First-principles data

| Formula | Symmetry | System | Theory | Remark | Result |
|---|---|---|---|---|---|
| cubic CdTe | - | Si_i defect, each chemical potential set to the energy per atom of the pure element | HSE06 hybrid DFT | a lower state may be missing; not checked against measurements | formation energy with Fermi level in mid gap 2.88 eV; most stable charge with Fermi level in mid gap 2 e; formation energy with Fermi level at valence band top (charge +2) 1.30 eV; formation energy with Fermi level at valence band top (charge 0) 3.57 eV |
| unfunctionalized (10-10) face of ZnO in the wurtzite structure | - | N atom (in C4H10N; bonded to 2 C, and to 2 Zn of the surface) of the adsorbed product of the step SiH2(NEt2)2 → SiH2(NEt2)* + NEt2*, coverage 0.75 × 10¹⁴ cm⁻² | r2SCAN ΔSCF on r2SCAN+rVV10 geometries | not checked against measurements; the product may have lower forms | core-level N 1s binding-energy shift (relative to N bonded to 2 C and Si in gaseous SiH2(NEt2)2) -0.41 eV; initial-state part of the N 1s shift (relative to N bonded to 2 C and Si in gaseous SiH2(NEt2)2) 1.37 eV; final-state (screening) part of the N 1s shift (relative to N bonded to 2 C and Si in gaseous SiH2(NEt2)2) -1.78 eV |
| amorphous In-Ga-Zn oxide (In:Ga:Zn = 2:1:3) | - | Zn atom (bonded to 5 O; 3.26 Å from the defect) at an O vacancy (charge 0; the missing O was bonded to 2 In and 1 Zn; nearest metals Zn at 1.3 Å, In at 2.1 Å, In at 2.2 Å, Ga at 2.9 Å and Ga at 3.0 Å) | HSE06 on r2SCAN geometries | such values missed their lab check; a learned potential made the glass | quadrupole coupling C_Q of ⁶⁷Zn 28.4 MHz |
| the gas-phase dissociation Ni(CO)2(NCMe) → Ni(CO)(NCMe) + CO | - | NCMe: acetonitrile | CCSD(T)//ωB97X-D3(BJ) | not checked against measurements; some of this molecule's thresholds have a large triples correction | bond dissociation energy at 0 K 1.19 eV |
| C54-TiSi2(111) surface step SiH3Cl(a) → SiH2Cl(a) + H(a) (Si-terminated, 3.7 N(CH3)2/nm² preadsorbed) | - | slab cell with a surface area of 1.36 nm² | rev-vdW-DF2 | this method missed its lab check on clean surfaces' barriers; the layer rearranges into a higher form than its reference, and a lower one may exist; no saddle, as the path falls straight to the products | energy of the proposed path's top above the separately adsorbed products 0.27 eV |
| 4H-SiC | - | Mg_Si–V_C, 4H polytype, charge -2, Cs symmetry, local vibrational mode: the 3rd highest of 3, mostly of atoms other than the defect's Mg, in a phonon gap | HSE06 at r2SCAN's lattice | its lab check passed, but had no case like this | harmonic wavenumber 677 cm-1 |
| 2H-AlN | - | Si_Al–V_Al, net magnetization 2 μB (q = 0), 1 μB (q = -1) | DD-r2SCAN | such values missed their lab check | relaxation energy (charge 0, from the geometry of charge -1) 0.79 eV; Huang Rhys factor (charge 0, from the geometry of charge -1) 12; effective phonon energy (charge 0, along the 0/-1 configuration coordinate) 58 meV; relaxation energy (charge -1, from the geometry of charge 0) 0.84 eV; Huang Rhys factor (charge -1, from the geometry of charge 0) 12; effective phonon energy (charge -1, along the 0/-1 configuration coordinate) 62 meV |
| isolated Cl atom on unsupported monolayer WSe2 (1H phase) with one upper-surface Se vacancy | - | - | rev-vdW-DF2 on r2SCAN+rVV10 geometries | barely checked against measurements | binding energy (at its deepest site, against the free atom, positive if bound) 2.97 eV; energy relative to ½ Cl2 (at its deepest site) -1.55 eV; energy relative to an adatom on the pristine sheet (at its deepest site) -1.81 eV |
| reaction AlH(CH3)2* → AlH(CH3)* + CH3* on Al-terminated θ-CuAl2(001) precovered with 3.8 (Cp) per nm² | - | slab cell with a surface area of 1.83 nm² | rev-vdW-DF2 | this method puts whole depositions too far uphill; the surface itself rearranges; an adsorbed state may be short-lived; the search may have missed a lower arrangement of the layer | reaction energy (each species adsorbed separately) 0.90 eV |
| amorphous In-Zn-O with In:Zn = 1:3 | - | O atom (neighbours Zn at 1.88 Å (which has 3 O), Zn at 1.95 Å (4 O), Zn at 1.99 Å (4 O), Zn at 2.00 Å (4 O); 3.8 Å from the defect) at an O vacancy with one H 3.4 Å away (charge -1; as H on metal; the missing O was bonded to 3 In and 1 Zn; the metals nearest to the vacant site are In at 1.7 Å, Zn at 2.0 Å, Zn at 2.2 Å, Zn at 2.7 Å and Zn at 3.0 Å) | r2SCAN ΔSCF | not checked against measurements; a learned potential made the glass; it may ionize in a larger cell; metals trap two of the electrons, and in HSE06 such forms are almost never as stable as charge +1; without the cell's charged background, about 0.2 eV higher per unit of positive charge | core-level O 1s binding-energy shift (relative to its element's mean in the defect-free film) 0.75 eV |
| near-interface Mo vacancy in the amorphous HfO2/monolayer MoS2 stack | - | 3.0 Å into the monolayer MoS2 from interface 1, at a site bonded to 6 S, Fermi level at the VBM of monolayer MoS2, against bcc Mo | r2SCAN+rVV10 | one site in one model; the carrier is trapped on other atoms nearby; not converged with the cell's size; not checked against measurements | formation energy (charge -2) 9.40 eV; formation energy (charge -3) 11.23 eV |
| amorphous Ga2O3 | - | O atom (bonded to 3 Ga at 1.84 to 1.94 Å), defect-free, quenched sample 6 | LAK on r2SCAN geometries | such values missed their lab check; a learned potential made the glass | quadrupole coupling C_Q of ¹⁷O 3.38 MHz |
| the reaction Al(N(CH3)2)2(MeCp)* → Al(N(CH3)2)(MeCp)* + N(CH3)2* on Al-terminated D023-ZrAl3(110) | - | - | optB88-vdW//rev-vdW-DF2 | the same calculation in rev-vdW-DF2 missed its lab check | activation barrier from the adsorbed reactant 0.53 eV; energy of the transition state relative to the gas-phase reactant -2.59 eV |
| In-Ga-Zn oxide (amorphous, 1:4:1 metal atomic ratio) | - | O atom (bonded to 1 In and 2 Ga; 3.52 Å from the defect) at an O vacancy holding one H (charge +1; as H on metal; the missing O was bonded to 1 In and 2 Ga; nearest metals Ga at 2.0 Å, In at 2.1 Å, Ga at 2.2 Å, Ga at 3.1 Å and In at 3.6 Å) | HSE06 on r2SCAN geometries | such values missed their lab check; a learned potential made the glass | quadrupole coupling C_Q of ¹⁷O 5.21 MHz |
| monoclinic HfO2 | P21/c | Sn on Hf's site next to W on Hf's site, charge +2, atom: O with 1 W at 2.04 Å, 1 Sn at 2.09 Å and 1 Hf at 2.14 Å, 2.0 Å from the defect | PBEsol ΔSCF on r2SCAN geometries | such values missed their lab check | core-level O 1s binding-energy shift (relative to the same site in the perfect crystal) 0.88 eV; core-level O 1s binding-energy shift (relative to the mean over O's sites in the perfect crystal) 0.64 eV |
| clean (10-10) surface of InN | - | reaction AlCl3(g) → AlCl2* + Cl* (dissociative adsorption; AlCl2 goes to the N atom and Cl to the In atom) at two bonded surface atoms (bare In and bare N), in-plane supercell area 1.61 nm² | r2SCAN+rVV10 | - | length of the new Al-N bond in the product 1.90 Å; length of the new Cl-In bond in the product 2.56 Å |
| H diffusion along the Σ11 (332)[1-10] symmetric tilt grain boundary in bcc Mo | - | - | RPBE | the same calculation in r2SCAN missed its lab check | migration barrier of the interstitial H (along [1-10]) 0.71 eV; migration barrier of the interstitial H (along [11-3]) 0.24 eV |
| amorphous Al2O3 (bare surface) | - | etch step *AlF2 + HF(g) → *AlF2-F + H (on 1 O), where F is shared with Al (HF splitting its H-F bond; once the site has reacted with 2 HF), at a site with one Al that starts bonded to F at 1.67, F at 1.75, O at 1.87, O at 1.89 and O at 1.94 Å, 1.11 nm² cell | rev-vdW-DF2//r2SCAN+rVV10 | not checked against measurements; a barrierless path may exist; a higher saddle may lie on the way; one patch of a glass that a learned potential made; other bonds change too; the molecule first splits at other atoms; the product isn't quite the equation's; the saddle covers only a later part of the step; the saddle covers only part of the step | reverse barrier (from an intermediate) 0.28 eV |
| polar orthorhombic (Pca21) Hf0.5Zr0.5O2 with Si on 6.25% of the cation sites and Ce on 6.25% of the cation sites | - | relaxed lattice parameters and positions (zero stress), one Hf14Zr14Si2Ce2O64 SQS, no configurational averaging | DFT (PBEsol) | not checked against measurements | mean optical permittivity 5.38 |
| S on As's site with added H near the interface of Al2O3 on As-terminated In0.5Ga0.5As(001) | - | distance from interface 1 4.0 Å, within In0.5Ga0.5As, upper (001) face ending in As and adjoining Al2O3 | HISS | one site in one model; shallow levels aren't counted; its depth differs with its charge | stable charge with the Fermi level at the VBM of In0.5Ga0.5As 2 e; stable charge with the Fermi level at the CBM of In0.5Ga0.5As 0.00 e |
| diamond cubic Si | Fd-3m | Au on Si's site next to In on Si's site, in its lowest form at each charge | r2SCAN meta-GGA | - | relaxation volume (charge +1, Fermi level at the valence band top) 14.0 Å³; relaxation volume (charge +1, Fermi level at the conduction band bottom) 11.2 Å³; slope of the formation energy with tensile biaxial strain in the (001) plane (charge +1, Fermi level at the valence band top, minimum over orientations) -142 meV/%; slope of the formation energy with tensile biaxial strain in the (001) plane (charge +1, Fermi level at the valence band top, maximum over orientations) -90 meV/%; slope of the formation energy with tensile strain under uniaxial stress along [110] (charge +1, Fermi level at the valence band top, minimum over orientations) -124 meV/%; slope of the formation energy with tensile strain under uniaxial stress along [110] (charge +1, Fermi level at the valence band top, maximum over orientations) -9 meV/% |
| bixbyite In2O3 | Ia-3 | N_O–Zn_In, most stable geometry for each charge state | HSE06 hybrid DFT | the supercell may bias an open shell's anisotropy; not checked against measurements | slope of the formation energy with tensile biaxial strain in the (001) plane (charge +3, Fermi level at the valence band top, minimum over orientations) -169 meV/%; slope of the formation energy with tensile biaxial strain in the (001) plane (charge +3, Fermi level at the valence band top, maximum over orientations) -44 meV/%; slope of the formation energy with tensile strain under uniaxial stress along [110] (charge +3, Fermi level at the valence band top, minimum over orientations) -82 meV/%; slope of the formation energy with tensile strain under uniaxial stress along [110] (charge +3, Fermi level at the valence band top, maximum over orientations) 12 meV/% |
| gas-phase protolysis MoCp2Cl2 + HI → MoCp2ClI + HCl | - | - | transition-state theory with Eckart tunneling on r2SCAN-D4//ωB97X-D3(BJ) | the same calculation in ωB97M-V missed its lab check on rates; spin-contaminated | log10 of the rate constant in cm³ molecule⁻¹ s⁻¹ (100 °C, high-pressure limit) -21.7; log10 of the rate constant in cm³ molecule⁻¹ s⁻¹ (200 °C, high-pressure limit) -20.0; log10 of the rate constant in cm³ molecule⁻¹ s⁻¹ (300 °C, high-pressure limit) -18.9; log10 of the rate constant in cm³ molecule⁻¹ s⁻¹ (400 °C, high-pressure limit) -18.2 |
| In-Ga-Zn oxide (amorphous, 5:1:6 metal atomic ratio) | - | O atom (bonded to 2 In and 2 Zn; 3.39 Å from the defect) at an O vacancy (charge 0; the missing O was bonded to 1 In and 2 Zn; nearest metals In at 1.3 Å, Zn at 1.7 Å, Zn at 2.7 Å, Zn at 2.8 Å and Zn at 3.2 Å) | r2SCAN meta-GGA | not checked against measurements; a learned potential made the glass; includes a lasting rearrangement of the glass; with the core hole its sign may differ | initial-state O 1s binding-energy shift (relative to its element's mean in the defect-free film) 0.15 eV; initial-state O 1s binding-energy shift (relative to the same atom without the defect) 0.11 eV |